First-principles data

Ga2Al3As4P (space group R3m, #160) | SevenNet-0 (machine-learned potential) | cell volume per atom: 23.0 Å^3/atom
Mn3BPO7 (space group Cm) | PBE+U | cell volume per atom: 12.4 Å^3/atom
fluorite-type NiSi2 | PBEsol | second-order elastic constant C44: 75.62 GPa | Poisson's ratio (Voigt–Reuss–Hill average): 0.351 | polycrystalline longitudinal sound velocity: 6.839 km s⁻¹ | isotropic aggregate VS: 3.272 km s⁻¹ | elastic-constant Debye temperature TD: 465.3 K
MgAl2HfO6 (space group P4/mmm), at 6 GPa | PBE | cell volume per atom: 9.4 Å^3/atom
Sb3GaSe4Te2, sheet | PBE0@PBE | calculated Eg^dir: 1.545 eV
Si-III, 4.5 GPa | WC | frequency of the lowest Γ-point optical mode (negative values denote imaginary frequencies): 137.3 cm^-1
Rb4NiFe2O6 (space group C2/m) | PBE+U | highest spin moment of any atom: 3.000 μB
SnO2 (space group P3221) | PBEsol+D3 | heat of formation: -1.27 eV atom⁻¹; vs expt.: SnO2 (tetragonal, P42/mnm): formation enthalpy -577.6 kJ/mol, or -1.995 eV/atom (298.15 K)